Simulation summary

1. ZnRhTa (No. 129), compare: mixture: BEEF-vdW E_f (BEEF-vdW) -0.429 eV/atom, BEEF-vdW ensemble standard deviation of the formation energy 0.025 eV/atom, spread in the energy relative to the mixture of competing phases 27 meV/atom, fraction of the ensemble in which it is lower in energy than the mixture of competing phases 79 %
2. Cs4SiBr3 (I-43m), compare: mixture: BEEF-vdW E_f (BEEF-vdW) -1.406 eV/atom, BEEF-vdW ensemble standard deviation of the formation energy 0.120 eV/atom, spread in the energy relative to the mixture of competing phases 23 meV/atom, fraction of the ensemble in which it is lower in energy than the mixture of competing phases 29 %
3. PdFe2Mn (No. 123), compare: mixture: BEEF-vdW E_f (BEEF-vdW) -0.018 eV/atom, BEEF-vdW ensemble standard deviation of the formation energy 0.103 eV/atom, spread in the energy relative to the mixture of competing phases 23 meV/atom, fraction of the ensemble in which it is lower in energy than the mixture of competing phases 0.00 %